hybrid DFT (HSE06) run on cubic Dy2O3 (space group Ia-3, cubic), point defect Cr_{i} finished: distance from the Cr atom to its nearest neighbour, O (charge +4) = 1.77 Å, distance from the Cr atom to its nearest neighbour, O (charge +3) = 2.03 Å, distance from the Cr atom to its nearest neighbour, O (charge +2) = 2.07 Å, distance from the Cr atom to its nearest neighbour, O (charge +1) = 2.31 Å, distance from the Cr atom to its nearest neighbour, O (charge 0) = 1.97 Å